Computed values

A Ga atom (bonded to 4 O; 3.50 Å from the defect) at interstitial H (charge -1; as a hydroxyl; nearest metals Zn at 2.3 Å, In at 2.5 Å, In at 2.6 Å, In at 3.0 Å and Ga at 3.5 Å) in reduced-density amorphous InGaZnO4 (ρ = 5.53 g cm⁻³) was studied in LAK on r²SCAN geometries (remark: such values missed their lab check; a learned potential made the glass; metals trap two of the electrons, and in HSE06 such forms are almost never as stable as charge +1; includes a lasting rearrangement of the glass), where its nuclear quadrupole coupling constant C_Q of ⁷¹Ga equals -9.5 MHz.